Computed values

According to r2SCAN+rVV10, C12H15N7O2 [P21/m] has a mean Bader charge (C) of 0.78 e, a mean Bader charge (H) of 0.15 e, a mean Bader charge (O) of -1.25 e and a mean Bader charge (N) of -1.32 e.
At the DFT (r2SCAN) level, Y3IrSn [Cmcm] shows a formation energy of -0.76 eV/atom.
According to DFT (r2SCAN), LuCu2O4 [I41/a] has a magnetic moment of 0.00 μB/atom.
At the DFT (r2SCAN) level, monoclinic K2ClF6 [C2/m] shows a mean Bader basin volume (K) of 18.6 Å³, a mean Bader basin volume (Cl) of 10.4 Å³ and a mean Bader basin volume (F) of 14.5 Å³.
At the r2SCAN+U shifted to the HSE06 gap level, monoclinic NaVF4 [P21/c] shows a refractive index at 589 nm (at 4° from c) of 1.45, a refractive index at 589 nm (nearly perpendicular to the bc plane) of 1.51 and a refractive index at 589 nm (along b) of 1.52.
According to DFT (r2SCAN), orthorhombic Ni3IrZn4 [Pmmm] has a states at Fermi level with spin-orbit coupling of 0.28 per eV per atom and a cohesive energy with spin-orbit coupling of 3.49 eV/atom.
At the r2SCAN+rVV10 level, orthorhombic MgSn2Sb2 [Cmc21] shows a shear modulus of 14.6 GPa, a Young's modulus of 38.7 GPa, a Poisson ratio of 0.32, a density of 5.89 g/cm³, a hydrostatic bulk modulus of 32.7 GPa and a universal anisotropy index of 1.6.
According to r2SCAN+U, monoclinic CrWO4 [Pc] has a nearest neighbours (W–O) of 1.85 Å and a nearest neighbours (Cr–O) of 1.97 Å.
At the DFT (r2SCAN) level, orthorhombic MnRhPtCu [Pmmm] shows an electrons per atom (filled shells, Mn 3d) of 5.5, a band centre from the Fermi level (filled shells, Mn 3d) of -2.89 eV, an electrons per atom (filled shells, Rh 4d) of 8.5, a band centre from the Fermi level (filled shells, Rh 4d) of -2.27 eV, an electrons per atom (filled shells, Pt 5d) of 9.1 and a band centre from the Fermi level (filled shells, Pt 5d) of -3.35 eV.
According to DFT (r2SCAN), orthorhombic Y3PdPt2 [Cmmm] has a mean Bader basin volume (Y) of 14.7 Å³, a mean Bader basin volume (Pd) of 25.9 Å³ and a mean Bader basin volume (Pt) of 28.5 Å³.
At the r2SCAN+rVV10 level, Ag3Te2 [P-421m] shows a reflectance (450 nm) of 27 %, a reflectance (550 nm) of 22 %, a reflectance (633 nm) of 18 % and a reflectance (650 nm) of 19 %.
According to r2SCAN+rVV10 shifted to the HSE06 gap, monoclinic FeTa2S6 [Cm] has a refractive index at long wavelengths of 3.31, an electronic permittivity of 11.0, a refractive index at 589 nm of 4.24, a birefringence at long wavelengths of 0.626, a birefringence at 589 nm of 1.362 and an onset of direct absorption at 1 per μm of 2.16 eV.
According to DFT (r2SCAN), cubic MgCu4Al [F-43m] has a bulk modulus of 124 GPa.
At the r2SCAN+rVV10 level, triclinic KCu2VCl8 [P-1] shows a magnetic moment of 0.00 μB/atom.
At the DFT (r2SCAN) level, monoclinic AgAlGe2O6 [C2/c] shows a shear modulus of 23.8 GPa, a Young's modulus of 62.6 GPa, a Poisson ratio of 0.32, a density of 4.54 g/cm³, a hydrostatic bulk modulus of 46.7 GPa and a universal anisotropy index of 2.0.
At the DFT (r2SCAN) level, monoclinic YbPuGe2O7 [C2] shows a volume of 14.3 Å³/atom.